Computed values

F on O's site in amorphous InGaZnO4 of low density (4.75 g/cm³), at an O site originally bonded to In at 2.11 Å, In at 2.14 Å, In at 2.26 Å by HSE06 (remark: a learned potential made the glass; not checked against measurements; one site in one model) → Fermi level, counted upwards from the conduction band minimum, at which the ion takes two electrons and parts into a neutral O vacancy and a distant ion (charge +1) 0.25 eV